DFT results

formula  system  functional  remark  result
amorphous gallium zinc oxide with an atomic Ga:Zn ratio of 1:2  Zn atom (bonded to 4 O at 1.92 to 2.05 Å) (the lower in coupling of 2 such), quenched, defect-free, sample ID 2  LAK on r2SCAN geometries  such values missed their lab check; a learned potential made the glass  C_Q(⁶⁷Zn) -20.2 MHz
amorphous InGaZnO4  Zn atom (bonded to 4 O; 2.96 Å from the defect) at an O vacancy holding two H (charge 0; as two H on metals; the missing O was bonded to 1 In and 2 Ga; nearest metals Ga at 2.0 Å, Ga at 2.0 Å, In at 2.4 Å, Zn at 2.9 Å and Zn at 3.0 Å)  LAK on r2SCAN geometries  such values missed their lab check; a learned potential made the glass  C_Q(⁶⁷Zn) -25.2 MHz
a-InGaZnO (In:Ga:Zn = 2:1:2)  Zn atom (bonded to 4 O; 2.98 Å from the defect) at interstitial H (charge -1; as H on metal; nearest metals Ga at 1.7 Å, Ga at 1.8 Å, In at 2.7 Å, Zn at 3.0 Å and Ga at 3.3 Å)  r2SCAN  such values missed their lab check; a learned potential made the glass; usually not the lowest form at this charge  C_Q(⁶⁷Zn) -29.9 MHz; ηQ 0.10
amorphous In-Ga-Zn oxide (In:Ga:Zn = 1:1:2)  Zn atom (bonded to 4 O; 2.40 Å from the defect) at interstitial H (charge +1; as a hydroxyl; nearest metals Zn at 2.4 Å, Zn at 2.6 Å, Zn at 2.9 Å, In at 2.9 Å and In at 3.4 Å)  LAK on r2SCAN geometries  such values missed their lab check; a learned potential made the glass  C_Q(⁶⁷Zn) 23.3 MHz
amorphous gallium zinc oxide with an atomic Ga:Zn ratio of 1:5  Zn atom (bonded to 4 O; 3.83 Å from the defect) at interstitial H (charge -1; as H on metal; nearest metals Zn at 1.6 Å, Zn at 1.7 Å, Zn at 2.2 Å, Zn at 2.8 Å and Zn at 3.2 Å)  LAK on r2SCAN geometries  such values missed their lab check; a learned potential made the glass; usually not the lowest form at this charge; includes a lasting rearrangement of the glass; the sign means little, as η is near 1  C_Q(⁶⁷Zn) 18.3 MHz
a-InGaZnO (In:Ga:Zn = 5:1:6)  Zn atom (bonded to 5 O at 1.99 to 2.25 Å), quenched, defect-free, sample ID 4  HSE06 on r2SCAN geometries  such values missed their lab check; a learned potential made the glass  C_Q(⁶⁷Zn) -15.8 MHz
a-InGaZnO (In:Ga:Zn = 1:3:2)  Zn atom (bonded to 4 O; 2.95 Å from the defect) at an O vacancy holding one H (charge +1; as H on metal; the missing O was bonded to 1 In, 1 Ga and 2 Zn; nearest metals Ga at 1.7 Å, Zn at 2.1 Å, Zn at 2.3 Å, In at 2.8 Å and Ga at 3.5 Å)  r2SCAN  such values missed their lab check; a learned potential made the glass  C_Q(⁶⁷Zn) 18.1 MHz; ηQ 0.75
amorphous indium zinc oxide with an atomic In:Zn ratio of 2:1  Zn atom (bonded to 4 O; 2.98 Å from the defect) at interstitial H (charge +1; as a hydroxyl; nearest metals In at 2.6 Å, In at 2.6 Å, Zn at 2.7 Å, Zn at 2.8 Å and Zn at 3.0 Å)  LAK on r2SCAN geometries  such values missed their lab check; a learned potential made the glass; includes a lasting rearrangement of the glass  C_Q(⁶⁷Zn) 23.6 MHz
amorphous In-Ga-Zn oxide (In:Ga:Zn = 1:1:4)  Zn atom (bonded to 4 O; 3.13 Å from the defect) at interstitial H (charge -1; as a hydroxyl; nearest metals In at 2.5 Å, Zn at 2.7 Å, Zn at 2.7 Å, Zn at 2.7 Å and Zn at 2.7 Å)  HSE06 on r2SCAN geometries  such values missed their lab check; a learned potential made the glass; metals trap two of the electrons, and in HSE06 such forms are almost never as stable as charge +1; includes a lasting rearrangement of the glass  C_Q(⁶⁷Zn) 36.0 MHz
amorphous In-Zn oxide (In:Zn = 1:1)  Zn atom (bonded to 4 O; 3.13 Å from the defect) at an O vacancy (charge +2; the missing O was bonded to 2 In and 1 Zn; nearest metals In at 2.1 Å, Zn at 2.2 Å, In at 2.3 Å, Zn at 2.9 Å and In at 2.9 Å)  LAK on r2SCAN geometries  such values missed their lab check; a learned potential made the glass  C_Q(⁶⁷Zn) 18.4 MHz
amorphous gallium zinc oxide with an atomic Ga:Zn ratio of 2:1  Zn atom (bonded to 4 O; 3.40 Å from the defect) at interstitial H (charge -1; as a hydroxyl; nearest metals Ga at 2.5 Å, Ga at 2.5 Å, Zn at 2.9 Å, Ga at 3.0 Å and Ga at 3.2 Å)  r2SCAN  such values missed their lab check; a learned potential made the glass; metals trap two of the electrons, and in HSE06 such forms are almost never as stable as charge +1; includes a lasting rearrangement of the glass  C_Q(⁶⁷Zn) 26.2 MHz; ηQ 0.23
a-InGaZnO (In:Ga:Zn = 5:1:3)  Zn atom (bonded to 4 O; to 5 O without the defect; 2.50 Å from the defect) at an O vacancy (charge 0; the missing O was bonded to 2 In, 1 Ga and 1 Zn; nearest metals In at 1.6 Å, In at 2.0 Å, Zn at 2.5 Å, Ga at 2.8 Å and Zn at 3.6 Å)  HSE06 on r2SCAN geometries  such values missed their lab check; a learned potential made the glass; the sign means little, as η is near 1  C_Q(⁶⁷Zn) -20.6 MHz